{"formula": "B1 magnesium monoxide", "case": "O vacancy paired with the Mg vacancy (VO–VMg), charge -2, atom: Mg with 5 O at 2.13 Å, 2.1 Å from the defect", "xc": "r2SCAN ΔSCF", "remark": "such values missed their lab check, which had only other elements; the frozen core may make Mg's shifts 10 to 20% too large", "change in magnesium 2p binding energy from its perfect-crystal value [eV]": -1.29, "initial-state component of the magnesium 2p XPS chemical shift, referenced to the defect-free host [eV]": -0.84, "core-hole screening component of the magnesium 2p XPS chemical shift vs. the defect-free crystal [eV]": -0.45}